Relaxed structures from a DFT study of Mg on Si's site at the Si core of the 90° Shockley partial in SiC (F-43m)

They can include metastable forms and reference structures, such as a clean host or a free molecule. Learned potentials proposed many of the starting structures, and made any amorphous part.

The defect in the dipole's cell (C288MgSi287), relaxed in r2SCAN:
576
Lattice="15.0888 -15.1411 0.0158 16.9147 15.1411 -0.0209 0 0 12.3218" pbc="T T T"
C 8.442 -7.885 0.014
Si 15.609 -7.254 0.006
Si 20.911 -7.254 0.005
C 15.642 -5.363 0.007
C 20.927 -5.379 0.009
Si 22.7 -4.783 0.025
Si 6.593 -4.718 0.004
Si 17.431 -4.735 0.005
C 22.751 -2.897 0.025
C 27.848 -2.911 0.006
C 17.533 -2.846 0.002
Si 2.889 -2.201 0.004
Si 8.291 -2.154 0.019
Si 14.017 -2.193 0.001
C 16.27 2.212 -0.001
C 27.273 2.159 0.002
C 5.897 2.25 0.005
C 11.079 2.372 0.011
Si 18.074 2.842 -0.005
Si 12.825 2.913 0.011
C 18.15 4.732 0.001
C 23.549 4.68 0.027
C 7.579 4.814 -0.002
C 12.873 4.778 0.012
Si 25.352 5.329 0.002
Si 9.348 5.403 -0.002
Si 14.633 5.385 0.007
Si 19.947 5.351 0.004
C 19.963 7.247 0.001
C 9.343 7.257 0.005
C 14.64 7.263 0.008
Si 11.107 7.862 0.024
Si 16.403 7.891 0
Si 21.752 7.878 0.005
C 11.083 9.724 0.05
C 16.367 9.779 -0.006
C 21.724 9.775 -0.006
Si 12.829 10.361 0.006
Si 18.131 10.41 -0.009
Si 6.097 0.355 0.074
Si 23.544 2.755 0.064
Si 24.522 -2.32 0.171
C 7.737 -0.414 0.206
Si 10.898 0.535 0.167
C 25.057 -0.497 0.605
C 26.593 -0.49 1.313
Si 8.794 0.509 1.301
C 13.06 -12.934 1.54
Si 14.823 -12.295 1.544
C 14.744 -10.406 1.545
C 20.034 -10.364 1.535
Si 11.133 -9.804 1.549
Si 16.512 -9.772 1.545
C 11.13 -7.886 1.544
C 16.494 -7.885 1.545
C 21.774 -7.868 1.549
Si 12.929 -7.252 1.546
Si 18.265 -7.254 1.545
C 18.292 -5.371 1.545
C 7.549 -5.306 1.544
C 12.962 -5.349 1.546
Si 20.066 -4.752 1.548
Si 9.37 -4.672 1.519
Si 14.768 -4.727 1.546
C 20.146 -2.867 1.542
C 9.421 -2.76 1.477
C 14.87 -2.833 1.547
Si 11.329 -2.154 1.533
Si 16.688 -2.204 1.54
C 22.167 -0.381 1.49
C 16.923 -0.317 1.524
Si 18.752 0.311 1.498
Si 30.183 0.313 1.501
C 3.262 2.232 1.531
C 13.65 2.225 1.548
C 18.956 2.199 1.529
C 8.457 2.336 1.507
Si 26.272 2.727 1.549
Si 20.792 2.803 1.533
Si 4.989 2.906 1.519
Si 15.425 2.852 1.545
Si 10.205 2.96 1.544
C 15.497 4.74 1.546
C 20.845 4.707 1.542
C 26.246 4.665 1.536
Si 6.698 5.418 1.521
Si 17.275 5.369 1.542
C 22.666 7.247 1.547
C 17.291 7.26 1.541
Si 13.75 7.879 1.549
Si 19.07 7.889 1.539
C 13.716 9.755 1.549
C 19.04 9.784 1.533
Si 15.465 10.398 1.535
Si 20.819 10.426 1.532
C 15.375 12.284 1.52
Si 17.114 12.931 1.516
C 16.904 14.823 1.5
Si 23.546 -7.284 1.556
Si 7.544 -7.236 1.557
C 23.542 -5.437 1.563
Si 25.291 -4.832 1.627
C 3.822 -2.82 1.551
Si 21.921 -2.271 1.555
Si 26.966 -2.325 1.553
Si 5.606 -2.137 1.553
C 5.261 -0.255 1.611
C 11.746 -0.297 1.596
Si 3.465 0.345 1.564
Si 13.491 0.334 1.561
C 10.224 4.809 1.55
Si 22.653 5.325 1.566
Si 11.992 5.39 1.551
C 11.991 7.253 1.561
C 25.263 -2.989 1.716
C 24.384 2.107 1.656
Si 23.917 0.233 1.869
Si 8.612 -2.101 3.034
C 9.151 -0.277 2.972
C 29.286 -0.334 3.003
Si 21.335 0.269 3.019
Si 27.405 0.266 2.959
Si 7.578 2.965 3.03
C 15.716 -12.926 3.085
Si 17.465 -12.284 3.088
C 12.055 -10.423 3.086
C 17.397 -10.4 3.087
Si 13.838 -9.782 3.085
Si 19.152 -9.758 3.083
C 8.443 -7.89 3.094
C 13.825 -7.886 3.085
C 19.132 -7.886 3.087
Si 15.609 -7.256 3.086
Si 20.894 -7.265 3.087
Si 10.238 -7.237 3.086
C 15.643 -5.364 3.086
C 20.901 -5.409 3.09
C 10.259 -5.315 3.077
Si 22.667 -4.84 3.095
Si 12.079 -4.705 3.089
Si 17.43 -4.736 3.086
Si 6.653 -4.638 3.086
C 22.673 -3.015 3.091
C 27.85 -2.899 3.1
C 12.163 -2.805 3.1
C 17.528 -2.847 3.083
C 6.649 -2.664 3.08
Si 2.862 -2.201 3.079
Si 14.019 -2.189 3.094
Si 19.32 -2.223 3.08
C 2.602 -0.309 3.08
C 14.292 -0.305 3.113
C 19.537 -0.335 3.058
Si 0.817 0.323 3.065
Si 16.098 0.325 3.087
Si 10.893 0.354 3.122
C 11.026 2.245 3.075
C 16.285 2.213 3.081
C 21.656 2.156 3.096
C 27.248 2.164 3.062
C 5.824 2.356 3.069
Si 18.085 2.841 3.075
Si 29.038 2.819 3.056
Si 12.796 2.861 3.085
C 12.85 4.742 3.089
C 18.159 4.735 3.079
C 23.546 4.679 3.127
C 7.578 4.817 3.056
Si 25.353 5.324 3.084
Si 9.342 5.41 3.081
Si 14.62 5.367 3.085
Si 19.956 5.356 3.082
C 14.63 7.248 3.087
C 9.338 7.263 3.088
C 19.977 7.263 3.079
Si 11.107 7.854 3.105
Si 16.396 7.883 3.081
Si 21.772 7.902 3.082
C 11.091 9.706 3.131
C 16.359 9.771 3.075
C 21.763 9.826 3.071
Si 12.827 10.362 3.094
Si 18.123 10.404 3.07
C 18.022 12.293 3.06
Si 14.467 12.918 3.052
Si 6.007 0.5 3.183
Si 23.532 2.756 3.185
Si 24.355 -2.344 3.268
C 23.841 -0.511 3.732
Si 8.105 0.517 4.242
C 22.3 -0.5 4.406
C 26.737 -0.378 4.545
C 13.042 -12.938 4.62
Si 14.812 -12.299 4.625
C 14.738 -10.409 4.628
C 20.031 -10.363 4.634
Si 11.153 -9.784 4.628
Si 16.507 -9.773 4.628
C 11.143 -7.879 4.623
C 16.489 -7.887 4.629
C 21.776 -7.871 4.627
Si 18.26 -7.257 4.628
Si 23.546 -7.276 4.642
Si 7.544 -7.237 4.633
Si 12.936 -7.249 4.626
C 12.97 -5.352 4.626
C 18.285 -5.376 4.629
C 23.543 -5.422 4.648
C 7.55 -5.306 4.626
Si 20.058 -4.764 4.628
Si 9.366 -4.67 4.625
Si 14.772 -4.729 4.628
C 20.131 -2.89 4.624
C 3.805 -2.835 4.613
C 14.878 -2.838 4.63
C 9.405 -2.742 4.627
Si 21.903 -2.327 4.613
Si 26.96 -2.27 4.631
Si 16.691 -2.204 4.626
Si 5.573 -2.149 4.609
C 5.154 -0.285 4.649
C 16.927 -0.318 4.628
Si 3.413 0.334 4.625
Si 18.733 0.315 4.607
Si 30.153 0.31 4.567
C 3.255 2.228 4.617
C 13.642 2.224 4.628
C 18.945 2.204 4.62
C 8.436 2.327 4.557
Si 15.424 2.849 4.621
Si 20.773 2.818 4.622
Si 26.342 2.806 4.635
Si 4.98 2.911 4.614
Si 10.194 2.91 4.604
C 15.494 4.737 4.624
C 20.839 4.718 4.627
C 26.282 4.708 4.619
C 10.215 4.775 4.614
Si 22.647 5.337 4.647
Si 6.698 5.411 4.601
Si 11.984 5.376 4.63
Si 17.274 5.365 4.62
C 11.987 7.241 4.641
C 17.289 7.256 4.62
C 22.664 7.255 4.627
Si 13.747 7.87 4.628
Si 19.069 7.884 4.618
C 13.715 9.745 4.628
C 19.036 9.778 4.61
Si 15.461 10.396 4.614
Si 20.814 10.418 4.607
C 15.368 12.286 4.599
Si 17.107 12.93 4.596
C 16.884 14.824 4.579
Si 25.3 -4.821 4.685
C 25.278 -2.97 4.74
Si 11.298 -2.152 4.657
C 11.608 -0.271 4.705
Si 13.443 0.341 4.657
C 24.559 2.141 4.74
Si 24.989 0.26 4.952
C 7.795 -0.294 5.915
C 6.52 -2.816 6.149
Si 8.315 -2.145 6.086
C 19.626 -0.338 6.106
C 29.364 -0.338 6.125
Si 21.508 0.259 6.05
Si 27.569 0.264 6.08
Si 6.042 0.355 6.128
C 5.881 2.25 6.133
C 21.688 2.156 6.139
Si 7.593 2.948 6.105
C 7.578 4.8 6.131
Si 18.125 10.406 6.149
C 18.028 12.296 6.139
Si 14.471 12.909 6.141
C 15.717 -12.927 6.168
Si 17.467 -12.285 6.168
C 12.057 -10.416 6.171
C 17.4 -10.399 6.171
Si 13.839 -9.778 6.171
Si 19.156 -9.75 6.17
C 8.443 -7.888 6.173
C 13.824 -7.883 6.17
C 19.14 -7.875 6.171
Si 15.609 -7.254 6.17
Si 20.908 -7.253 6.169
Si 10.242 -7.246 6.163
C 15.642 -5.363 6.171
C 20.926 -5.379 6.172
C 10.271 -5.337 6.152
Si 22.699 -4.783 6.186
Si 6.599 -4.707 6.162
Si 12.085 -4.716 6.167
Si 17.43 -4.735 6.169
C 22.751 -2.897 6.186
C 27.846 -2.913 6.167
C 12.184 -2.822 6.173
C 17.533 -2.845 6.167
Si 2.871 -2.204 6.159
Si 14.023 -2.197 6.173
Si 19.332 -2.221 6.157
C 2.614 -0.313 6.176
C 14.276 -0.312 6.184
Si 0.809 0.321 6.156
Si 16.08 0.323 6.164
C 16.273 2.211 6.165
C 27.272 2.158 6.165
C 11.075 2.352 6.154
Si 18.075 2.841 6.159
Si 23.544 2.754 6.225
Si 29.048 2.83 6.153
Si 12.823 2.903 6.163
C 18.151 4.732 6.163
C 23.549 4.679 6.188
C 12.867 4.77 6.17
Si 25.353 5.327 6.162
Si 9.344 5.397 6.152
Si 14.629 5.38 6.165
Si 19.948 5.351 6.165
C 19.965 7.249 6.161
C 9.339 7.25 6.161
C 14.636 7.258 6.168
Si 11.104 7.858 6.183
Si 16.399 7.888 6.16
Si 21.754 7.881 6.164
C 11.081 9.72 6.21
C 16.362 9.775 6.155
C 21.728 9.782 6.151
Si 12.827 10.358 6.167
Si 24.522 -2.321 6.332
Si 10.894 0.506 6.276
C 25.056 -0.497 6.766
Si 8.77 0.517 7.254
C 26.591 -0.491 7.475
C 9.389 -2.752 7.612
C 8.462 2.333 7.611
C 13.06 -12.935 7.706
Si 14.823 -12.295 7.709
C 14.744 -10.407 7.71
C 20.046 -10.385 7.701
Si 11.133 -9.804 7.712
Si 16.512 -9.772 7.71
C 11.13 -7.887 7.709
C 16.494 -7.886 7.709
C 21.778 -7.883 7.705
Si 12.929 -7.253 7.711
Si 18.265 -7.255 7.711
Si 23.547 -7.289 7.716
Si 7.543 -7.241 7.714
C 12.962 -5.351 7.713
C 18.292 -5.372 7.709
C 23.541 -5.441 7.722
C 7.545 -5.314 7.699
Si 20.066 -4.754 7.711
Si 9.36 -4.672 7.667
Si 14.768 -4.729 7.712
C 20.146 -2.869 7.704
C 3.817 -2.827 7.703
C 14.87 -2.836 7.716
Si 21.922 -2.271 7.716
Si 26.965 -2.327 7.715
Si 5.601 -2.186 7.703
Si 11.304 -2.155 7.694
Si 16.689 -2.205 7.706
C 22.168 -0.381 7.651
C 5.326 -0.293 7.716
C 16.925 -0.319 7.695
Si 3.466 0.341 7.701
Si 13.458 0.335 7.732
Si 18.753 0.31 7.664
Si 30.18 0.313 7.67
C 3.283 2.225 7.692
C 13.634 2.224 7.709
C 18.956 2.198 7.692
Si 26.271 2.726 7.711
Si 15.416 2.85 7.706
Si 20.791 2.802 7.695
Si 5.016 2.887 7.669
Si 10.2 2.965 7.679
C 15.492 4.737 7.706
C 20.844 4.706 7.703
C 26.245 4.664 7.698
C 10.222 4.81 7.701
Si 22.652 5.323 7.726
Si 6.71 5.398 7.682
Si 11.99 5.39 7.708
Si 17.272 5.366 7.702
C 22.665 7.245 7.707
C 11.99 7.252 7.72
C 17.288 7.258 7.701
Si 13.748 7.878 7.709
Si 19.068 7.885 7.699
C 13.715 9.754 7.71
C 19.037 9.781 7.692
Si 15.464 10.397 7.696
Si 20.816 10.416 7.689
C 15.374 12.283 7.682
Si 17.113 12.93 7.68
C 16.899 14.822 7.677
Si 25.291 -4.834 7.788
C 11.685 -0.291 7.762
C 24.384 2.107 7.817
C 25.262 -2.991 7.877
Si 23.918 0.233 8.03
C 8.836 -0.276 8.921
Si 27.404 0.266 9.122
C 15.732 -12.927 9.247
Si 17.483 -12.286 9.25
C 12.054 -10.422 9.249
C 17.405 -10.405 9.249
Si 13.837 -9.782 9.248
Si 19.163 -9.771 9.247
C 13.824 -7.887 9.248
C 19.138 -7.896 9.248
Si 15.609 -7.256 9.248
Si 20.9 -7.276 9.247
Si 10.233 -7.23 9.246
C 15.644 -5.367 9.249
C 20.903 -5.417 9.25
C 10.248 -5.3 9.235
Si 6.643 -4.666 9.242
Si 17.43 -4.737 9.248
C 17.531 -2.849 9.245
C 6.624 -2.718 9.226
Si 2.876 -2.207 9.243
Si 19.321 -2.224 9.241
Si 8.527 -2.106 9.158
C 2.655 -0.311 9.243
C 19.541 -0.336 9.22
C 29.283 -0.334 9.169
Si 0.838 0.324 9.229
Si 21.336 0.268 9.181
Si 10.753 0.395 9.224
Si 5.995 0.463 9.239
C 16.275 2.212 9.243
C 27.248 2.164 9.224
C 5.893 2.283 9.223
C 10.994 2.268 9.227
Si 18.08 2.839 9.236
Si 29.037 2.82 9.219
Si 7.654 2.912 9.219
Si 12.775 2.866 9.242
C 12.846 4.746 9.248
C 18.155 4.733 9.24
C 7.588 4.787 9.208
Si 25.352 5.324 9.245
Si 9.348 5.406 9.244
Si 14.617 5.367 9.245
Si 19.953 5.353 9.243
C 14.63 7.25 9.247
C 9.339 7.26 9.247
C 19.973 7.258 9.239
Si 16.397 7.884 9.241
Si 21.767 7.894 9.243
C 16.362 9.773 9.236
C 21.754 9.814 9.23
Si 18.126 10.405 9.231
C 18.032 12.297 9.22
Si 14.468 12.919 9.214
C 8.441 -7.89 9.254
Si 22.669 -4.844 9.256
Si 12.071 -4.7 9.251
C 22.674 -3.018 9.252
C 27.85 -2.899 9.262
C 12.145 -2.799 9.262
Si 14.006 -2.19 9.256
C 14.263 -0.305 9.277
Si 16.084 0.325 9.25
C 21.656 2.155 9.258
Si 23.532 2.755 9.346
C 23.545 4.678 9.288
Si 11.109 7.854 9.267
C 11.091 9.706 9.292
Si 12.828 10.363 9.256
Si 24.355 -2.346 9.429
C 23.842 -0.512 9.893
C 22.301 -0.501 10.566
C 26.735 -0.378 10.706
Si 30.159 0.311 10.726
C 16.899 14.824 10.736
C 13.047 -12.937 10.779
Si 14.818 -12.3 10.784
C 14.74 -10.41 10.787
C 20.052 -10.387 10.787
Si 11.151 -9.78 10.789
Si 16.51 -9.775 10.787
C 11.139 -7.873 10.783
C 16.491 -7.889 10.788
C 21.783 -7.881 10.787
Si 18.263 -7.259 10.786
Si 23.549 -7.279 10.804
Si 7.543 -7.24 10.794
Si 12.934 -7.246 10.786
C 18.287 -5.379 10.788
C 23.544 -5.424 10.809
C 7.543 -5.314 10.786
C 12.967 -5.349 10.784
Si 20.06 -4.767 10.787
Si 25.301 -4.822 10.847
Si 14.771 -4.729 10.787
Si 9.348 -4.65 10.783
C 20.133 -2.893 10.784
C 3.823 -2.827 10.777
C 14.875 -2.839 10.787
C 9.36 -2.701 10.785
Si 21.904 -2.328 10.774
Si 26.96 -2.269 10.792
Si 5.61 -2.186 10.772
Si 16.69 -2.206 10.784
Si 11.255 -2.147 10.811
C 5.345 -0.288 10.786
C 16.924 -0.319 10.782
C 11.477 -0.249 10.839
Si 3.487 0.345 10.778
Si 18.732 0.314 10.765
Mg 8.565 0.386 10.845
Si 13.393 0.355 10.802
C 3.291 2.226 10.772
C 13.622 2.231 10.785
C 18.943 2.203 10.779
C 8.467 2.43 10.771
Si 15.413 2.85 10.78
Si 20.771 2.817 10.782
Si 26.341 2.807 10.796
Si 5.028 2.883 10.794
Si 10.187 2.952 10.784
C 15.491 4.738 10.785
C 20.837 4.716 10.787
C 26.281 4.71 10.781
C 10.239 4.812 10.782
Si 22.646 5.336 10.808
Si 6.719 5.395 10.765
Si 11.994 5.394 10.794
Si 17.272 5.365 10.781
C 11.996 7.256 10.803
C 17.289 7.257 10.781
C 22.662 7.252 10.789
Si 13.753 7.878 10.79
Si 19.069 7.884 10.779
C 13.721 9.751 10.789
C 19.039 9.781 10.771
Si 15.466 10.401 10.775
Si 20.819 10.416 10.771
C 15.375 12.29 10.76
Si 17.116 12.932 10.758
C 25.278 -2.97 10.901
C 24.559 2.142 10.901
Si 24.988 0.26 11.114
Si 21.508 0.259 12.21
Si 27.57 0.265 12.239
C 15.724 -12.927 12.321
Si 17.475 -12.286 12.328
C 12.058 -10.414 12.329
C 17.405 -10.4 12.324
Si 13.84 -9.777 12.329
Si 19.161 -9.752 12.322
C 13.824 -7.882 12.328
C 19.143 -7.876 12.324
Si 10.238 -7.238 12.322
C 10.264 -5.323 12.309
Si 12.082 -4.709 12.321
C 6.507 -2.845 12.318
C 12.177 -2.813 12.318
Si 19.332 -2.221 12.316
C 2.663 -0.308 12.318
C 14.263 -0.308 12.316
C 19.626 -0.338 12.264
C 29.366 -0.337 12.28
Si 0.834 0.324 12.303
Si 16.075 0.325 12.31
C 21.688 2.157 12.299
Si 29.049 2.831 12.311
Si 7.616 2.953 12.282
C 18.04 12.302 12.301
Si 14.474 12.91 12.3
